clean C54-TiSi2(001), surface Ti atom (bonded to 8 Si, and to Cl and Mo of the adsorbate; level with the adsorbate-free surface's top heavy atom) beside intact adsorbed MoOCl4, coverage 0.64 per nm²
functional: r2SCAN+rVV10
remark: the thin slab distorts; the surface is metastable, as it has a lower form; partly dissociated, with a bond stretched by over 18%; at best metastable, as a reacted form is lower
smallest bond length d(Ti–Si): 2.58 Å
longest Ti–Si bond length: 2.85 Å
interatomic distance of the Ti-Cl bond (substrate to adsorbate): 2.35 Å
interatomic distance of the Ti-Mo bond (substrate to adsorbate): 3.15 Å